1. AgCuAu2Sn2 (Cmme), (010) surface, 19.9 Å film: r²SCAN density of states within about 0.2 eV of the Fermi energy 0.368 states/eV per atom
2. AuCu₄Sn (F-43m), neutral Au_{Sn} defect, 24-atom simulation cell, with respect to the elemental phases: PET-OMat-S (machine-learned potential) formation energy E_f 0.33 eV
3. Ru₂NiCu (P4/mmm), neutral Cu_{Ru} defect, 36-atom supercell: r²SCAN+SOC density of states within about 0.4 eV of the Fermi energy 1.142 states/eV per atom
4. BaSr₄Ca₈(010) (C2/m), 8.5 Å thick layer: MACE-MPA-0 (machine-learned potential) surface energy 0.35 J/m^2